DFT results

LaY2Pd9 (P4/mmm), neutral Pd vacancy (site 1 of 4), 24-atom cell, from the pure elements by DFT (PBEsol) -> defect formation enthalpy ΔHf 1.33 eV
ordered Mg0.2Cd0.8S (I-4m2, No. 119), neutral sulfur vacancy (site 2 of 3), 30-atom host supercell, chemical potentials taken from the elemental phases by SevenNet-l3i5 (machine-learned potential) -> defect formation enthalpy ΔHf 2.82 eV
Ce5Fe2B6 (R-3m, No. 166), neutral cerium vacancy (14-fold site), 52-atom host supercell, chemical potentials taken from the elemental phases by MACE-MPA-0 (machine-learned potential) (remark: doubtful: it relaxed to a cell whose proportions differ from the given one's by over 8%) -> defect formation enthalpy ΔHf 0.84 eV
AuAgCuIn3 (C2/m), neutral Cu vacancy, 36-atom cell, from the pure elements by PET-OMAD-S (machine-learned potential) -> defect formation enthalpy ΔHf 0.15 eV
V3Cr5 (Cmmm, No. 65), neutral chromium vacancy (site 3 of 3), 32-atom host supercell, V-rich regime by HSE06 hybrid DFT (remark: doubtful: it includes the strain energy of another functional's geometry) -> defect formation enthalpy ΔHf 3.32 eV
ZrAgAl (P31m, No. 157), neutral zirconium antisite on the aluminum site, 27-atom host supercell, chemical potentials taken from the elemental phases by r2SCAN+SOC (remark: doubtful: it includes the strain energy of another functional's geometry) -> defect formation enthalpy ΔHf 2.22 eV
Au8AgIn2 (Immm, No. 71), neutral gold vacancy (12-fold site), 33-atom host supercell, chemical potentials taken from the elemental phases by r2SCAN meta-GGA -> defect formation enthalpy ΔHf 0.42 eV
Fe14CoGe (Cmmm, No. 65), neutral cobalt antisite on the iron site (site 1 of 6), 32-atom host supercell, chemical potentials taken from the elemental phases by r2SCAN meta-GGA -> defect formation enthalpy ΔHf -0.44 eV
GeSi7C7Sn (Cm, No. 8), neutral tin antisite on the silicon site (site 2 of 7), 48-atom host supercell, chemical potentials taken from the elemental phases by HSE06 hybrid DFT (remark: doubtful: it includes the strain energy of another functional's geometry) -> defect formation enthalpy ΔHf 2.70 eV
NbRh2Pt (P4/mmm, No. 123), neutral rhodium antisite on the niobium site, 32-atom host supercell, chemical potentials taken from the elemental phases by DFT (PBEsol) -> defect formation enthalpy ΔHf 2.91 eV
ordered Cd0.75Hg0.25S0.75Se0.25 (Amm2, No. 38), neutral cadmium antisite on the mercury site, 32-atom host supercell, chemical potentials taken from the elemental phases by DFT-LDA (remark: doubtful: it includes the strain energy of another functional's geometry) -> defect formation enthalpy ΔHf -0.79 eV
MgY2SiO6 (R-3, No. 148), neutral magnesium antisite on the yttrium site, 40-atom host supercell, chemical potentials taken from the elemental phases by r2SCAN+D3(BJ) -> defect formation enthalpy ΔHf 5.57 eV
In5AlAs6 (P-1, No. 2), neutral arsenic antisite on the aluminum site, 48-atom host supercell, chemical potentials taken from the elemental phases by r2SCAN+rVV10 -> defect formation enthalpy ΔHf 0.82 eV
Ga5AlN4As2 (Cm), neutral Ga vacancy (site 3 of 5), 36-atom cell, from the pure elements by r2SCAN+rVV10 -> defect formation enthalpy ΔHf 3.22 eV
MgMnSi (P4/nmm, No. 129), neutral magnesium vacancy, 24-atom host supercell, chemical potentials taken from the elemental phases by DFT-LDA (remark: doubtful: it includes the strain energy of another functional's geometry) -> defect formation enthalpy ΔHf 1.92 eV
Ca2PdZn7 (P-4m2, No. 115), neutral boron in an interstitial position, 30-atom host supercell, chemical potentials taken from the elemental phases by r2SCAN+SOC (remark: doubtful: it includes the strain energy of another functional's geometry) -> defect formation enthalpy ΔHf 1.42 eV
Y2Cu3InGa4 (P-4m2, No. 115), neutral indium antisite on the yttrium site, 30-atom host supercell, chemical potentials taken from the elemental phases by r2SCAN+SOC (remark: doubtful: it includes the strain energy of another functional's geometry) -> defect formation enthalpy ΔHf 3.46 eV
ordered In0.375Ga0.625As (Fmm2, No. 42), neutral arsenic vacancy (next to 4 Ga), 32-atom host supercell, chemical potentials taken from the elemental phases by DFT-LDA (remark: doubtful: it includes the strain energy of another functional's geometry) -> defect formation enthalpy ΔHf 3.18 eV
CaTi4O8 (R-3m), neutral O vacancy (site 1 of 2), 26-atom cell, from the pure elements by SevenNet-l3i5 (machine-learned potential) -> defect formation enthalpy ΔHf 5.26 eV
WMo7 (R-3m), neutral W vacancy, 32-atom cell, Mo-rich by PET-OMat-S (machine-learned potential) -> defect formation enthalpy ΔHf 3.01 eV
ZnNbF6 (P312), neutral O interstitial, 24-atom cell, from the pure elements by r2SCAN meta-GGA -> defect formation enthalpy ΔHf -4.26 eV
ordered Sn0.5Si1.5GeC (C2, No. 5), neutral tin vacancy, 32-atom host supercell, chemical potentials taken from the elemental phases by mBEEF (remark: doubtful: it includes the strain energy of another functional's geometry) -> defect formation enthalpy ΔHf 2.23 eV
ordered AlAs0.25Sb0.75 (I-42m, No. 121), neutral arsenic antisite on the aluminum site (site 2 of 2), 32-atom host supercell, chemical potentials taken from the elemental phases by PET-OMat-S+D3(BJ) (machine-learned potential) -> defect formation enthalpy ΔHf 1.34 eV
L21 ScNi2Ga, neutral nickel antisite on the scandium site, 32-atom host supercell, chemical potentials taken from the elemental phases by optPBE-vdW -> defect formation enthalpy ΔHf 1.58 eV
Sr2MgGa3Sn4 (C222, No. 21), neutral tin vacancy (site 2 of 3), 30-atom host supercell, chemical potentials taken from the elemental phases by DFT (PBEsol) (remark: doubtful) -> defect formation enthalpy ΔHf 0.15 eV
MgCu3Zn9 (P-1), neutral Cu vacancy (next to 2 Cu and 8 Zn), 26-atom cell, from the pure elements by DFT-LDA (remark: doubtful: it includes the strain energy of another functional's geometry) -> defect formation enthalpy ΔHf 1.52 eV
CoIrSi4 (P4/mmm, No. 123), neutral iridium vacancy, 24-atom host supercell, chemical potentials taken from the elemental phases by PET-OMat-S (machine-learned potential) -> defect formation enthalpy ΔHf 3.01 eV
GaAlS3, neutral sulfur vacancy (next to 2 Al and 1 Ga) in a sheet, 20-atom host supercell, chemical potentials taken from the elemental phases by DFT-LDA (remark: doubtful: it includes the strain energy of another functional's geometry) -> defect formation enthalpy ΔHf 2.85 eV
Co2PtCu12Al (C2/m, No. 12), neutral platinum antisite on the cobalt site, 32-atom host supercell, chemical potentials taken from the elemental phases by DFT (PBEsol) -> defect formation enthalpy ΔHf -1.08 eV
TaWSi (Pnma, No. 62), neutral silicon vacancy, 24-atom host supercell, chemical potentials taken from the elemental phases by DFT (PBEsol) -> defect formation enthalpy ΔHf 2.63 eV
barium cuprate (BaCuO2) (P4/mmm, No. 123), neutral barium vacancy, 32-atom host supercell, chemical potentials taken from the elemental phases by GAM (remark: doubtful: it includes the strain energy of another functional's geometry) -> defect formation enthalpy ΔHf 6.06 eV
YRu2Ga2C (P4/mmm), neutral Y-on-Ru antisite, 24-atom cell, from the pure elements by SevenNet-0 (machine-learned potential) -> defect formation enthalpy ΔHf 1.03 eV